Q: What does r2SCAN on HSE06 geometries give for a Cr_Ga center in IGZO in P2/m (Ga and Zn ordered in rows, charge 0, spin 3/2, about Cs symmetry, nucleus: Ga with 5 O at 1.86 to 2.20 Å, 3.36 Å from the atom with the most spin, mean of 2 alike) (remark: the isotropic part lacks core polarization; in a test radical the isotropic part was over 25% off the all-electron value)?
A: The ⁶⁹Ga isotropic hyperfine coupling is 34.0 MHz and the dipolar hyperfine coupling T(⁶⁹Ga) (A∥ = A_iso + 2T) is 0.99 MHz.

Task: estimate the HSE result for a Ni_Ga center in wurtzite gallium(III) nitride in P6_3mc (charge 0, spin 3/2, about C3v symmetry, nucleus: Ga with 4 N at 1.94 to 1.96 Å, 3.17 Å from the atom with the most spin, mean of 3 alike, the lower in isotropic coupling's size of 2 such) (remark: the isotropic part lacks core polarization).
Answer: ⁶⁹Ga isotropic hyperfine coupling -2.93 MHz and dipolar hyperfine coupling T(⁶⁹Ga) (A∥ = A_iso + 2T) 0.83 MHz

Task: estimate the r2SCAN on HSE06 geometries result for Fe on Ga's site next to interstitial H in beta-Ga2O3 in C2/m (charge +1, spin 5/2, on the Ga site with 6 O at a mean 2.00 Å, about Cs symmetry, nucleus: Ga with 4 O at 1.83 to 1.85 Å, 3.31 Å from the atom with the most spin, mean of 2 alike) (remark: the isotropic part lacks core polarization; in a test radical the isotropic part was over 25% off the all-electron value).
Answer: ⁶⁹Ga isotropic hyperfine coupling 7.35 MHz and dipolar hyperfine coupling T(⁶⁹Ga) (A∥ = A_iso + 2T) 0.90 MHz

Q: What does r2SCAN on HSE06 geometries give for a V_As center in ZB gallium(III) arsenide (charge 0, spin 1/2, about Cs symmetry, nucleus: Ga with 3 As at 2.48 to 2.49 Å, with the most spin) (remark: this charge is never the stable one; the isotropic part lacks core polarization; in a test radical the isotropic part was over 25% off the all-electron value)?
A: The ⁶⁹Ga isotropic hyperfine coupling is 2007 MHz and the dipolar hyperfine coupling T(⁶⁹Ga) (A∥ = A_iso + 2T) is 70.9 MHz.